When the reaction Si-H* + SiH(NMe2)3 → Si-SiH(NMe2)2* + HNMe2 (ligand exchange on a hydrogen-ended surface) on 2×1-reconstructed Si(100) with each dimer atom terminated by one H (slab model with a 1.18 nm² lateral cell) is calculated with r2SCAN+rVV10, the Si–Si distance for the bond formed in the reaction, in the product is 2.36 Å.